| Crystal | System | Functional | Remark | log10 of the frequency factor for reaction of the adsorbed molecule in s⁻¹ at 250 °C | log k (base 10, k in s⁻¹) for the surface reaction from the adsorbed state at 250 °C |
|---|---|---|---|---|---|
| a-HfO2 with a surface OH coverage of 6.7 per nm² | reaction [C4H9S]* + HfCpCl3 → Cl* + [C4H9S]Hf(C5H5)Cl2 (HfCpCl3 = trichloro(cyclopentadienyl)hafnium) at a full inhibitor layer of butanethiol (bound by BuSH + OH* → C4H9S* + H2O; 3.3 per nm²), less one molecule per cell,, 1.19 nm² periodic slab, gas held at 10 Pa | transition-state theory on r2SCAN+rVV10 | not checked against measurements; an unconfirmed saddle; one patch of a glass that a learned potential made; with estimated vibrations | 11.9 | -0.6 |
| OH-covered wurtzite CoO(0001) (5.7 bridging OH/nm²) as a model for the native oxide on Co | reaction O-H* + Ru(cymene)(chd) → O-Ru(chd)(cymene·H)* (Ru(cymene)(chd) = (1,3-cyclohexadiene)(p-cymene)ruthenium), 1.40 nm² periodic slab, gas held at 10 Pa | transition-state theory on r2SCAN+rVV10 | this method missed its lab check on sticking probabilities; a lower path may exist; with estimated vibrations | 12.2 | -4.2 |
| bare copper(111) | reaction Ru(EtCp)2 → Ru(EtCp)* + EtCp* (Ru(EtCp)2 = bis(ethylcyclopentadienyl)ruthenium) at a full inhibitor layer of octylphosphonic acid (bound by OctPO3H2 → PC8H18O3* + ½ H2; 5.4 per nm²), less one molecule per cell,, 1.48 nm² periodic slab, gas held at 10 Pa | transition-state theory on r2SCAN+rVV10 | not checked against measurements; a surface atom is drawn up, over an unknown barrier; an inhibitor lifts off the surface, over an unknown barrier; from a constrained structure, not a true saddle; includes a rearrangement of the surface; the inhibitors move aside, over an unknown barrier; the reference layer relaxed to a lower form; with estimated vibrations | 13.9 | -35.1 |
| dimerized Si(100)-(2×1) surface saturated with one H atom per dimer atom | reaction Mo(NtBu)2(NMe2)2 → MoC12H30N4(H)* (in which the surface's Si-H bond parts, with what it took from the surface in brackets; Mo(NtBu)2(NMe2)2 = bis(tert-butylimido)bis(dimethylamido)molybdenum), 2.36 nm² periodic slab, gas held at 10 Pa | transition-state theory on r2SCAN+rVV10 | this method missed its lab check on sticking probabilities; from a constrained structure, not a true saddle; with estimated vibrations | 13.3 | 9.6 |